First-principles data

scandium digermanate (Sc2Ge2O7) [P41212] by r2SCAN, of the electrons alone, at long wavelengths -> index of refraction (n) 1.972, Δn 0.022; vs experiment: Sc2Ge2O7 (C2/m): refractive index = 1.847
sodium hexafluoroscandate (Na3ScF6) [P21/c] by r2SCAN, of the electrons alone, at long wavelengths -> index of refraction (n) 1.409, Δn 0.008; vs experiment: refractive index = 1.368 (β, at 589 nm, in the basal plane)
Li2CdSnS4 [I-42m] by r2SCAN, of the electrons alone, at long wavelengths -> index of refraction (n) 2.164, Δn 0.088
Li4(BH4)Cl3 [Cmc21] by r2SCAN, of the electrons alone, at long wavelengths -> index of refraction (n) 1.559, Δn 0.009